{"compound": "reaction Mo((CH3)3CN)2(N(CH3)2)(NH)* → Mo((CH3)3CN)2(HN(CH3)2)N* on Mo/N-terminated β-Mo2N(001)", "method": "rev-vdW-DF2", "remark": "a much lower path may exist", "N-H distance in the transition state (breaking bond) [Å]": 1.18, "N-H distance in the transition state (forming bond) [Å]": 1.44, "magnitude of the transition state's imaginary frequency (rigid slab) [cm-1]": 1010, "net Bader charge on the adsorbate in the transition state [e]": -1.34, "zero-point correction to the forward barrier [eV]": -0.10}